Simulation summary

Crystal  Case  Method  Remark  Removal energy (at the easiest site found, with any ligands taken from the surface) [eV]
initially unpassivated, dimerized silicon (100) in the buckled p(2×2) structure, after taking up 0.8 HF per nm² by adsorption  removal of one surface atom as SiF(g), surface unit cell of 1.18 nm²  RPBE//r2SCAN+rVV10  not checked against measurements; an upper bound  5.26